Calculated properties

crystal; case; method; remark; Bader atomic charge q(C) in the electronic ground state [e]; Bader charge on C in the core-hole state, including the charge of the hole [e]; adsorbate Bader electron gain in the core-hole state (overstates charge transfer)
CH3-functionalized a-SiO2 with 4.1 Si-CH3 sites per nm²; "C atom (in C3H6O2; bonded to 2 H and 2 C) of reacted EtCOOH (turned into C4H9O2 (with CH3 from the slab, on Si)), coverage 0.69 × 10¹⁴ cm⁻²"; r2SCAN on r2SCAN+rVV10 geometries; "one small patch, and a learned potential made the glass; other products may be lower"; 0.03; -1.06; 0.22